crystal  space group  system  functional  remark  result
monoclinic Ga2O3  -  zirconium-iron pair (Zr(Ga)–Fe(Ga)), charge +1, spin 5/2, on the Ga site with 6 O at a mean 2.00 Å and the Ga site with 6 O at a mean 2.00 Å, about C1 symmetry, nucleus: O with 1 Ga at 1.85 Å, 1 Fe at 2.01 Å and 1 Zr at 2.01 Å, 2.01 Å from the atom with the most spin  HSE06  -  principal ¹⁷O hyperfine value (smallest in size) -9.27 MHz; principal ¹⁷O hyperfine value (middle in size) -10.4 MHz; principal ¹⁷O hyperfine value (largest in size) -16.3 MHz; core-polarization part of the isotropic ¹⁷O hyperfine coupling 2.58 MHz
w-AlN  -  hafnium-germanium pair (Hf(Al)–Ge(Al)), charge -1, spin 1/2, about Cs symmetry, nucleus: Hf with 4 N at 2.00 to 2.23 Å and 1 Ge at 2.59 Å, part of the defect and with the most spin  r2SCAN on HSE06 geometries  hardly checked against measurements for such a metal; the orbital term is left out, and may be large; the isotropic part lacks core polarization  isotropic ¹⁷⁷Hf hyperfine coupling a -17.2 MHz; axial ¹⁷⁷Hf hyperfine coupling b (A∥ = a + 2b) -7.31 MHz
amorphous phase of In-Ga-Zn-O with 2:3:1 cation stoichiometry  -  O atom (bonded to 3 Ga; 2.97 Å from the defect) at an O vacancy (charge 0; the missing O was bonded to 2 In and 2 Ga; nearest metals Ga at 1.6 Å, In at 2.0 Å, In at 2.2 Å, Ga at 2.2 Å and Zn at 3.5 Å)  r2SCAN  such values missed their lab check; a learned potential made the glass  quadrupole coupling C_Q of ¹⁷O 4.62 MHz; field-gradient asymmetry η 0.81
As-terminated In0.5Ga0.5As(001)/Al2O3 heterostructure  -  As atom (bonded to 1 Ga at 2.47 Å, 1 As at 2.50 Å and 1 In at 2.65 Å; 5.1 Å from the defect's centre; 0.9 Å into the In0.5Ga0.5As from the interface) at a regular As-As bond with added F (charge -1; 0.2 Å into the In0.5Ga0.5As from the interface) in a stack  PBEsol ΔSCF on HSE06 geometries  atoms' shifts narrowly missed their lab check; one small model of the interface; the alloy is an ordered stand-in; the passivant doesn't stay bonded at the defect  core-level As 3d binding-energy shift (relative to the same atom without the defect) -0.10 eV; initial-state part of the As 3d shift (relative to the same atom without the defect) -0.14 eV; final-state (screening) part of the As 3d shift (relative to the same atom without the defect) 0.04 eV
NbSi2  P6222  suspended 0.97 nm diameter [10-10]-oriented nanowire, 42 atoms/cell, cell formula Nb14Si28  PBEsol on rescaled r2SCAN geometries  not checked against measurements  excess energy over the bulk crystal (0 K) 0.835 eV/atom; excess energy per nominal surface area (0 K) 2.23 J/m²
monoclinic ZrO2  P21/c  interstitial N, net spin 0 μB at charge +5 and 1 μB at charge +4, in a metastable form at charge +5  HSE06  a lower electronic state was found; one charge is never the lowest (negative U); an unsure charge correction; other motions may carry the capture; such barriers missed their lab check, and real ones can be far lower  Marcus capture barrier (electron capture at charge +5) 1.66 eV
bixbyite In2O3  Ia-3  magnesium-hafnium pair (Mg(In)–Hf(In)), charge 0, on the In site with 6 O at 2.13 to 2.23 Å and the In site with 6 O at 2.18 Å, atom: Hf with 6 O at 2.04 to 2.18 Å, part of the defect  r2SCAN  -  Bader charge of Hf (ground state) 2.62 e
initially bare α-Al2O3(1-102), after replacing 6.6 O per nm² by 2 F each  -  reaction O(surface) + F2(g) → 2 F(surface) + 1/2 O2(g), 1.22 nm² cell  rev-vdW-DF2//r2SCAN+rVV10  not checked against measurements; a rebuilt layer, which a real surface needn't reach  mean reaction energy (from zero up to this coverage) -5.01 eV